Computed values

At the r²SCAN+rVV10 level, a C atom (in C5H7O2, which has no bond to the surface; bonded to H and 2 C) of reacted acetylacetone (enol) (split into C5H7O2 (with no bond to the surface) and H (on N)) on β-Si3N4(10-10) with 4.5 NH2 and 4.5 NH per nm² (coverage 0.76 per nm²) (remark: other products may be lower) shows a d_C-H of 1.08 Å, a min. C-C bond distance of 1.41 Å, a largest bonded C–C distance of 1.42 Å and a vertical distance above the highest heavy atom of the adsorbate-free surface of 1.5 Å. At the r²SCAN+rVV10 level, a C atom (in C3H8O2V; bonded to 3 H and C; one of 2 alike) of the adsorbed product of the step O-VO(OiPr)2* → O-VHO(OiPr)* + Me2C=O (earlier: VO(OiPr)3 binds at O-H and loses OiPr as iPrOH) on α-cristobalite SiO2(101) with 4.9 single silanols per nm² (coverage 0.61 per nm²) (remark: the product may have lower forms) shows a d_C-H of 1.09 Å, a bonded C–C distance of 1.51 Å and a vertical distance above the highest heavy atom of the adsorbate-free surface of 1.4 Å. According to r²SCAN+rVV10, a C atom (bonded to 2 H, N and C) of intact adsorbed HNEtMe on Ru(0001)-(2×2) with 0.25 ML of O in hcp sites (adsorbed at an areal density of 0.99/nm²) has a d_C-H of 1.09 Å, a d_C-N of 1.49 Å, a bonded C–C distance of 1.52 Å and a vertical distance above the highest heavy atom of the adsorbate-free surface of 1.8 Å. According to r²SCAN+rVV10, a C atom (in C12H29N3Ta; bonded to 3 H and C; C-C 1.52 Å; one of 6 alike) of reacted Ta(NtBu)(NEt2)3 (split into C12H29N3Ta (on O and Zr) and C4H10N (on Zr)) on pristine monoclinic ZrO2(-111) (adsorbed at an areal density of 0.56/nm²) (remark: other products may be lower) has a d_C-H of 1.09 Å and a vertical distance above the highest heavy atom of the adsorbate-free surface of 3.0 Å. According to r²SCAN+rVV10, a C atom (bonded to H, 2 C and Pt) of intact adsorbed Pt(MeCp)Me3 on bare Ge(100) in the p(2×2) buckled-dimer reconstruction (adsorbed at an areal density of 0.78/nm²) (remark: partly dissociated, with a bond stretched by over 18%; at best metastable, as a reacted form is lower) has a d_C-H of 1.08 Å, a min. C-C bond distance of 1.38 Å, a largest bonded C–C distance of 1.47 Å, a d_C-Pt of 2.49 Å and a vertical distance above the highest heavy atom of the adsorbate-free surface of 2.8 Å. At the r²SCAN+rVV10 level, a C atom (in C2H6In; bonded to 3 H and In; one of 2 alike) of the adsorbed product of the step O-H* + InMe3 → O-InMe2* + CH4 on O-terminated TiN(111) (1 ML of O on the sites of the next N layer, with H on one third of the O atoms) (adsorbed at an areal density of 1.08/nm²) (remark: an idealized termination; the product may have lower forms) shows a d_C-H of 1.09 Å, a d_C-In of 2.15 Å and a vertical distance above the highest heavy atom of the adsorbate-free surface of 2.7 Å. At the r²SCAN+rVV10 level, a C atom (bonded to H, 2 C and Pt, and to Al of the surface) of intact adsorbed Pt(MeCp)Me3 on amorphous Al2O3 with 7.2 F per nm² (coverage 0.90 per nm²) (remark: one small patch, and a learned potential made the glass; the surface is metastable, as it has a lower form) shows a d_C-H of 1.09 Å, a bonded C–C distance of 1.46 Å, a d_C-Pt of 2.41 Å, a carbon–aluminum bond distance to the surface of 2.29 Å and a vertical distance above the highest heavy atom of the adsorbate-free surface of 0.5 Å. At the r²SCAN+rVV10 level, a C atom (bonded to 3 H and C; one of 8 alike) of intact adsorbed Ta(NtBu)(NEt2)3 on pristine (001) facet of C54-type TiSi2 (adsorbed at an areal density of 0.64/nm²) (remark: the thin slab distorts; the surface is metastable, as it has a lower form; partly dissociated, with a bond stretched by over 18%; at best metastable, as a reacted form is lower; a bond of the surface opens) shows a d_C-H of 1.09 Å, a bonded C–C distance of 1.53 Å and a vertical distance above the highest heavy atom of the adsorbate-free surface of 4.8 Å.